## OSG (SiCOH) with one methyl group per Si atom (modeled as Si22C22O33H66), reaction Si-CH3 + CH3OH → Si-OCH3 + CH4 of one molecule with one Si-CH3 bond, at one 1.84 Å bond picked as typical, with the attacked Si bonded to 3 O and 1 C, and the leaving C to 3 H and 1 Si at angles of 110°, 111° and 113° to the bond
r2SCAN+rVV10 results
remark: barely checked against measurements; the glass is a bond-switching model; probably about 0.2 eV too low, to judge by coupled cluster on molecules
saddle-point energy (isolated molecule + pristine glass taken as zero): 1.88 eV
activation energy relative to the molecule's lowest-energy state next to the bond: 2.13 eV

## hydroxylated hexagonal La2O3(0001), with 10.0 OH per nm², Al atom (in CH4AlO; bonded to O and C, and to 2 O of the surface) of the adsorbed product of the step O-AlMe2* + H2O → O-AlMe(OH)* + CH4 (earlier: AlMe3 monomer binds at O-H and loses Me as CH4), coverage 0.83 per nm²
HSE06 ΔSCF on r2SCAN+rVV10 geometries results
remark: not checked against measurements; one of several forms of this termination; the surface is metastable, as it has a lower form; the product may have lower forms; a little less sure, as it converged slowly
Al 2p3/2 binding energy shift relative to Al bonded to 3 C in gas-phase trimethylaluminum: -2.35 eV

## outward migration of atomic hydrogen at the aluminum-terminated (100) surface of NiAl, the most weakly bound atom of an adsorbed layer of 10.6 H atoms/nm² (7 per cell), with the others left on the surface, from its most stable site 2.15 to 4.3 Å deep to that up to 2.15 Å deep, no tunneling
RPBE + harmonic transition-state theory on rescaled rev-vdW-DF2 geometries and vibrations results
remark: not checked against measurements
log₁₀[k(200 °C)/s⁻¹]: 7.4
log₁₀[k(300 °C)/s⁻¹]: 8.4
log₁₀[k(400 °C)/s⁻¹]: 9.1

## cubic GaAs, Sn_As, charge 0, spin 1/2, about C1 symmetry, nucleus: As with 4 Ga at 2.45 to 2.48 Å, 3.98 Å from the atom with the most spin
HSE06 results
remark: probably depends on the cell's size; sensitive to the k-mesh; the isotropic part lacks core polarization; in a test radical the isotropic part was over 25% off the all-electron value
smallest-magnitude principal value of the ⁷⁵As hyperfine tensor: -0.46 MHz
principal HFCC A(⁷⁵As), intermediate in magnitude: 0.69 MHz
⁷⁵As hyperfine principal component Azz (largest in magnitude): 61.8 MHz

## Si0.5Ge0.5(100)-(2×1):H with one H per dimer atom, surface Si atom (bonded to 2 Si and Ge, and to In of the adsorbate; level with the adsorbate-free surface's top heavy atom) beside the adsorbed product of the step Si-H* + InMe3 → Si-InMe2* + CH4, coverage 0.82 per nm²
r2SCAN on r2SCAN+rVV10 geometries results
remark: one random arrangement of the alloy; the product may have lower forms
ground-state q_Bader(Si): 0.03 e
Si Bader charge (core-hole state, incl. hole charge): -1.12 e

## amorphous gallium-zinc oxide (1:1 Ga:Zn), Zn atom (bonded to 4 O; 2.92 Å from the defect) at an O vacancy holding one H (charge +1; as H on metal; the missing O was bonded to 2 Ga and 1 Zn; nearest metals Ga at 1.8 Å, Zn at 2.1 Å, Ga at 2.8 Å, Zn at 2.9 Å and Ga at 3.2 Å)
LAK on r2SCAN geometries results
remark: such values missed their lab check; a learned potential made the glass
QCC C_Q for Zn-67: -14.9 MHz

## hydroxylated monoclinic HfO2(-111) with terminal and bridging OH densities of 2.3 and 2.3 nm⁻² respectively, band of the C-C stretch of CH2 bonded to C and Si (mixed with the C-C stretch of CH3 bonded to C; rock of CH3 bonded to C; the lower in wavenumber of 2 such; one mode per cell) at the reacting site after the step O-H* + Si(nPr)Cl3 → O-Si(nPr)Cl2* + HCl, 1.3 nm² cell
rev-vdW-DF2 results
remark: not checked against measurements; the product may have lower forms
infrared band strength per cell for out-of-plane polarisation: 8.9 km/mol

## amorphous InGaZnO4 with 6.9 OH per nm², band of the Zn-C stretch of CH2 bonded to C and Zn (mixed with the Ga-O stretch of O bonded to Ga, In and Zn; one mode per cell) at the reacting site before the step O-H* + O-ZnEt* → (O)2Zn* + C2H6 (earlier: ZnEt2 binds at O-H and loses Et as C2H6), 1.2 nm² cell
r2SCAN+rVV10 results
remark: one small patch, and a learned potential made the glass
d_avg of the bonds involved in the stretching mode: 1.928 Å
k∥ (Cartesian, interatomic, along the bond): 11.8 eV/Å²
contrib. of named motion to band: 48 %

## amorphous indium-zinc oxide (1:2 In:Zn), O atom (neighbours Zn at 2.05 Å (which has 4 O), In at 2.19 Å (5 O), In at 2.22 Å (6 O), In at 2.30 Å (5 O), Zn at 2.33 Å (5 O)), defect-free, quenched sample 1, 1 eV broadening, energy scale calibrated to ZnO's measured peak
r2SCAN with a full core hole results
remark: such values missed their lab check; a learned potential made the glass
leading-edge position of the O K-edge XAS at σ_abs = 0.25 Mb: 531.59 eV
O K-edge XAS intensity-weighted average energy (IWAE, 528–548 eV): 538.52 eV
oxygen K-edge absorption peak energy (1st of 3 peaks): 533.8 eV
position of the 2nd of 3 oxygen K-edge absorption peaks: 539.1 eV
O K-edge XANES peak position (peak 3 of 3): 540.9 eV

## α-Al2O3, Mg_Al, net spin 1 μB at charge 0 and 0 μB at charge -1
HSE06 results
remark: such values missed their lab check
effective vibrational energy ħΩ of the charge 0 state along the 0/-1 configuration coordinate: 54 meV
lattice relaxation energy in charge state -1, starting from the relaxed structure of charge state 0: 1.51 eV
dimensionless Huang–Rhys coupling constant S for the defect relaxing in charge state -1 from its charge 0 geometry: 21
effective vibrational energy ħΩ of the charge -1 state along the 0/-1 configuration coordinate: 64 meV
emission linewidth at 0 K for electron capture by the 0 charge state: 0.81 eV

## H3PO4-induced splitting of Si(OH)2F-OSi(OH)3 (SiO2 model cluster) at its Si–O bond under aqueous conditions, 3 further explicit waters, etchant at 1 mol/L, associative path
LC-ωPBE-D3(BJ)/SMD//B3LYP-D4 results
remark: this method missed its lab check
Gibbs free energy of the reactant complex relative to the separated reactants at 25 °C: 4.5 kJ mol⁻¹
Gibbs free energy at 25 °C of adduct intermediate Int1 referenced to the infinitely separated reactants: 18.4 kJ mol⁻¹

## metathesis reaction TiHCl3 + SiH4 → TiH2Cl2 + SiH3Cl in the gas phase
PBE0-D3(BJ)//ωB97X-D3(BJ) results
remark: not checked against measurements; the saddle lies below the separated products
ΔH‡(298 K) relative to separated reactants on the singlet surface: 81.1 kJ mol⁻¹

## rhombohedral TiBaO3 (R3m, No. 160), Ru_Ba
r2SCAN results
Bader charge on Ru for defect charge state q = +4: 2.12 e
Bader charge on Ru for defect charge state q = +2: 1.77 e
Bader charge on Ru for defect charge state q = +1: 1.46 e
Bader charge on Ru for defect charge state q = 0: 1.14 e
Bader charge on Ru for defect charge state q = -1: 0.83 e
Bader charge on Ru for defect charge state q = -2: 0.56 e

## N substituting for O near the a-Al2O3/a-InGaZnO4 interface, 0.6 Å into the amorphous InGaZnO4 from interface 2
HSE06 results
remark: one site in one model; the glass itself may hold the carrier; includes a wider rearrangement of the stack; an unsure charge correction; its depth differs with its charge; this method missed its lab check
Fermi level above the amorphous InGaZnO4 VBM at which charge states +5 and +1 have equal formation energy: 1.73 eV

## TaN (P-6m2, No. 187), vacancy-assisted potassium migration, on Ta's site, paired with a vacancy of Ta
r2SCAN results
remark: a structure wasn't relaxed in its final electronic state
Bader charge on K at the saddle point: 0.59 e
magnetic moment of K at the transition state: 0.08 μ_B
transition-state relaxation volume: 4.9 Å^3
minimum K-N distance at the transition state: 2.33 Å
minimum K-Ta distance at the transition state: 2.83 Å

## amorphous gallium-zinc oxide (1:5 Ga:Zn), O atom (bonded to 3 Ga at 1.86 to 1.92 Å), defect-free, quenched sample 3
HSE06 on r2SCAN geometries results
remark: such values missed their lab check; a learned potential made the glass
¹⁷O quadrupole coupling constant (C_Q): 6.41 MHz

## SiCl_ad on the Si-terminated (112) facet of tetragonal WSi2 in the presence of 14.5 preadsorbed silicon atoms per nm², 1.24 nm² cell
rev-vdW-DF2 results
remark: the surface itself rearranges; the layer rearranges into a lower form than its reference; the search may have missed a lower arrangement of the layer
d_min(Si_ads-Si_surf): 2.30 Å
Si–Cl bond distance in the adsorbate: 2.09 Å

## amorphous In2O3, O atom (bonded to 4 In; 3.93 Å from the defect) at interstitial H (charge +1; as a hydroxyl; nearest metals In at 2.5 Å, In at 2.6 Å, In at 2.7 Å, In at 2.8 Å and In at 2.9 Å)
r2SCAN results
remark: such values missed their lab check; a learned potential made the glass
¹⁷O quadrupole coupling constant (C_Q): -2.88 MHz
electric field gradient asymmetry parameter: 0.78

## gas-phase dissociation Hf(OMe)4(PMe3) → Hf(OMe)4 + PMe3
B2GP-PLYP-D3(BJ)//ωB97X-D3(BJ) results
remark: not checked against measurements
energy required to break the bond at T = 0 K: 0.59 eV

## (2×2) phase of fcc-site O on Ir(111) at 1/4 ML coverage, surface Ir atom (bonded to 9 Ir, and to Br of the adsorbate; 1.2 Å below the adsorbate-free surface's top heavy atom; one of 4 alike) beside reacted SiBr4 (split into Br2Si (on Ir and O) and 2 × Br (on Ir)), coverage 0.98 per nm²
RPBE ΔSCF on r2SCAN+rVV10 geometries results
remark: its lab check passed, but had no case like this; other products may be lower
Ir 4f7/2 binding energy (referenced to the Fermi level, calibrated to one measured line): 60.33 eV
Ir 4f7/2 core-level shift with respect to the substrate line: -0.48 eV

## AlP (F-43m) with Te on 3.12% of the P sites (7.6×10²⁰ cm⁻³), periodic array of neutral dopants, at the undoped r2SCAN lattice, no spin-orbit coupling
HSE06 on r2SCAN geometries results
remark: not checked against measurements
height of the Fermi level above the conduction band bottom in the undoped crystal with the same free-electron density and a uniform neutralising background: 0.369 eV

## a-In–Ga–Zn–O with cation ratio In:Ga:Zn = 2:3:1, Ga atom (bonded to 4 O; 3.69 Å from the defect) at interstitial H (charge -1; as a hydroxyl; nearest metals Ga at 2.3 Å, In at 2.7 Å, In at 2.8 Å, In at 3.1 Å and Ga at 3.2 Å)
r2SCAN results
remark: not checked against measurements; a learned potential made the glass; it may ionize in a larger cell; metals trap two of the electrons, and in HSE06 such forms are almost never as stable as charge +1; without the cell's charged background, about 0.2 eV higher per unit of positive charge; with the core hole its sign may differ
initial-state Ga 1s binding energy relative to the average for gallium in the defect-free film: 0.11 eV
Ga 1s binding energy shift in the initial-state approximation, relative to the same atom without the defect: -0.07 eV

## Sc/P co-doped tetragonal HfO2 (P42/nmc) with 6.25% Sc and 6.25% P on the cation sites, stress-free, one quasi-random Hf28Sc2P2O64 cell
r2SCAN+rVV10 results
remark: the tetragonal cell is distorted, and is tetragonal only on average; the cell is held, and may deform if free
mean Z* of Sc: 3.97 e
mean Z* of Hf: 5.21 e
mean Z* of P: 4.07 e
mean Z* of O: -2.53 e

## Co diffusion along the Σ13 (320)[001] symmetric tilt grain boundary in fcc Cu
r2SCAN results
remark: this method missed its lab check; may depend on the cell's width
sum of migration energy along [2-30] and any defect formation energy: 0.91 eV
change in diffusion activation energy from bulk to boundary (direction of lowest activation energy): -1.17 eV
segregation-corrected activation energy difference, Qgb + E_seg − Q_bulk (easiest direction): -1.18 eV